We ran B2GP-PLYP-D3(BJ)//ωB97X-D3(BJ) on electron-induced ion-pair dissociation of gaseous GeH3 into H⁻ and a weakly bound GeH2⁺ complex (remark: not checked against measurements) and found that its thermochemical reaction threshold ΔE(0 K) is 10.64 eV.

We ran r2SCAN on an In atom (neighbours O at 2.06, 2.09 and 2.19 Å; nearest metal In at 3.02 Å; 2.47 Å from the defect) with the most spin in its sphere at an O vacancy holding one H (charge 0; as H on metal; the missing O was bonded to 2 In and 2 Zn; nearest metals Zn at 1.9 Å, In at 2.0 Å, In at 2.5 Å, Zn at 2.8 Å and In at 3.5 Å) in amorphous InGaZnO4 (cooled at 270 K/ps) (remark: a learned potential made the glass; this form is never the stable one in HSE06) and found that its s-channel spin population in the atom's projector augmented-wave sphere is 0.143 electrons, its p contribution to the atom's net spin in its projector augmented-wave (PAW) sphere is 0.100 electrons and its l = 2 spin population in the atom's PAW augmentation sphere is 0.004 electrons.

When the reaction RuCl2(CO)3* → RuCl2(CO)2* + CO* on Ru(0001) precovered with 9.8 H per nm² (1.02 nm² cell) is calculated with r²SCAN+rVV10//rev-vdW-DF2 (remark: the same calculation in rev-vdW-DF2 missed its lab check on clean surfaces' barriers), the ETS − EIS, with the adsorbed reactant as initial state is 0.11 eV, the Ea,app (from the gas-phase reactant) is -4.00 eV and the ΔETS relative to the clean surface (gas-phase reference for both) is 1.22 eV.

When an O atom (neighbours Zn at 1.91 Å (which has 3 O), Zn at 1.93 Å (4 O), Zn at 2.00 Å (4 O), Zn at 2.01 Å (3 O); 3.84 Å from the defect) at an O vacancy holding one H (charge 0; as H on metal; the missing O was bonded to 1 Ga and 3 Zn; nearest metals Zn at 1.8 Å, Ga at 1.9 Å, Zn at 2.2 Å, Zn at 2.7 Å and Zn at 3.5 Å) in amorphous In-Ga-Zn-O (In:Ga:Zn = 1:3:6) is calculated with LAK on r²SCAN geometries (remark: a learned potential made the glass; it may ionize in a larger cell; this form is never the stable one in HSE06), the s-channel spin population in the atom's projector augmented-wave sphere is 0.010 electrons and the p contribution to the atom's net spin in its projector augmented-wave (PAW) sphere is 0.068 electrons.

When the wet chemical oxidation of the Si-Si bond in silicon (cluster model SiHF2-SiH3) by aqueous HO2⁻ (stepwise oxidation mechanism, 3 additional explicit waters, etchant concentration 1 mol/L) is calculated with r²SCAN-D4/SMD//B3LYP-D4 (remark: this method missed its lab check; no saddle was found, so a constrained structure stands in for it; in ωB97M-V/SMD it lies below a neighboring minimum, so is no barrier from that side), the G(TS1) − G(separated reactants) for Si–O formation at 25 °C is 15.0 kJ mol⁻¹.

When a chlorine–chlorine defect pair (Cl_{O}–Cl_{O}) in sapphire (Al2O3) (charge +2, atom: Cl with 3 Al at 2.11 to 2.29 Å, 1 Cl at 2.65 Å and 4 O at 2.67 to 2.72 Å, part of the defect) is calculated with r2SCAN, the QTAIM atomic charge of Cl in the ground state is -0.86 e.

When an O atom (bonded to 4 In; 2.79 Å from the defect) at interstitial H (charge +1; as a hydroxyl; nearest metals In at 2.6 Å, Zn at 2.6 Å, In at 2.6 Å, In at 2.6 Å and In at 2.7 Å) in amorphous In-Ga-Zn-O (In:Ga:Zn = 5:1:3) is calculated with r2SCAN (remark: not checked against measurements; a learned potential made the glass; without the cell's charged background, about 0.2 eV higher per unit of positive charge; with the core hole its sign may differ), the initial-state O 1s core-level binding energy shift relative to the O average in the defect-free film is -0.01 eV and the initial-state O 1s core-level binding energy shift relative to the same atom in the defect-free structure is 0.17 eV.

When the gas-phase dissociative ionization e⁻ + SnCl4(OH2) → SnCl4 + H2O⁺ + 2 e⁻ is calculated with r²SCAN-D4//ωB97X-D3(BJ) (remark: not checked against measurements), the thermochemical reaction threshold ΔE(0 K) is 12.66 eV.